Hf$_3$Cu$_4$Si$_2$ [P-62m] (r2SCAN structure) was studied in HSE06 hybrid DFT, where its mean Fermi velocity v$_F$ equals 4.00 ×10⁵ m/s.
Within LAK, famatinite-type Cu$_3$SbSe$_4$ (r2SCAN structure) is found to have a mean Fermi velocity v$_F$ of 3.25 ×10⁵ m/s.
YRh$_3$B$_2$ [P6/mmm] (r2SCAN structure) was studied in LAK, where its mean Fermi velocity v$_F$ equals 6.09 ×10⁵ m/s.
Within LAK, LuAu$_3$ [Pmmn] (r2SCAN structure, axes a < c < b) is found to have a mean Fermi velocity v$_F$ of 8.68 ×10⁵ m/s.
La$_3$Ga [Pm-3m] (r2SCAN structure) was studied in HSE06 hybrid DFT (remark: the lattice has imaginary phonons at 295 K in one or more functionals), where its mean Fermi velocity v$_F$ equals 4.56 ×10⁵ m/s.
LiIr$_3$ [Imm2] (r2SCAN structure, axes a < c < b) was studied in r2SCAN meta-GGA, where its mean Fermi velocity v$_F$ equals 6.14 ×10⁵ m/s.
Within r2SCAN+SOC, hcp Ru [P6$_3$/mmc] (r2SCAN structure) is found to have a mean Fermi velocity v$_F$ of 7.47 ×10⁵ m/s.
CoPdO$_2$ delafossite (r2SCAN structure) was studied in LAK, where its mean Fermi velocity v$_F$ equals 6.92 ×10⁵ m/s.
Mg$_3$Pd [P6$_3$cm] (r2SCAN structure) was studied in LAK, where its mean Fermi velocity v$_F$ equals 7.61 ×10⁵ m/s.
Ca$_2$Pd$_3$Ge [R-3m] (r2SCAN structure) was studied in HSE06 hybrid DFT, where its mean Fermi velocity v$_F$ equals 8.57 ×10⁵ m/s.
Within GGA-PBEsol, Sr2Pb3 [P4/mbm] (r2SCAN structure) is found to have a mean Fermi velocity v$_F$ of 6.26 ×10⁵ m/s.
BaRh$_2$B$_2$ [I4/mmm] (r2SCAN structure) was studied in GGA-PBEsol, where its mean Fermi velocity v$_F$ equals 5.34 ×10⁵ m/s.